Simulation summary

When the neutral O interstitial (O_i) in cubic TiRb2F6 (pure-element reservoirs, 36-atom supercell) is calculated with HSE06 (remark: doubtful: it includes the strain energy of another functional's geometry), the E_f is 2.76 eV.
We ran HSE06 on a neutral In monovacancy (V_In) (site 2 of 2) in In2RbCsO2 in No. 8 (pure-element reservoirs, 36-atom supercell) (remark: doubtful: it includes the strain energy of another functional's geometry) and found that its E_f is 1.43 eV.
When a neutral P monovacancy (V_P) (site 2 of 2) in Al6P2As3Sb in No. 25 (pure-element reservoirs, 24-atom supercell) is calculated with PBEsol+D3(BJ) (remark: doubtful: it includes the strain energy of another functional's geometry), the E_f is 4.04 eV.
We ran HSE06 on a neutral Ir self-interstitial (Ir_i) in Ir4La2AsP3 in No. 115 (pure-element reservoirs, 30-atom supercell) (remark: doubtful: it includes the strain energy of another functional's geometry) and found that its E_f is 2.70 eV.
When a neutral Co monovacancy (V_Co) in Ga4Co2Fe in No. 139 (pure-element reservoirs, 28-atom supercell) is calculated with PET-OMat-S (machine-learned potential), the E_f is 0.10 eV.
We ran GGA-PBEsol on a neutral Pt monovacancy (V_Pt) in Pt3RhSb8 in No. 148 (pure-element reservoirs, 24-atom supercell) and found that its E_f is 3.20 eV.
We ran LDA on a neutral La monovacancy (V_La) in Ag4LaMg5 in No. 123 (pure-element reservoirs, 40-atom supercell) (remark: doubtful: it includes the strain energy of another functional's geometry) and found that its E_f is 1.37 eV.
When a neutral Ta monovacancy (V_Ta) (14-fold site) in W4Ta3 in No. 139 (35-atom supercell, Ta-rich conditions) is calculated with r²SCAN+SOC (remark: doubtful: it includes the strain energy of another functional's geometry), the E_f is 4.40 eV.